Calculated properties

1. Zr5NiSb3 (P63/mcm): r2SCAN coherence length without defects in r2SCAN 365 nm, London penetration depth without defects in r2SCAN 76 nm, product of λ and the phonons' mean square energy 144 meV², logarithmic mean energy of the phonons that couple in r2SCAN 15.6 meV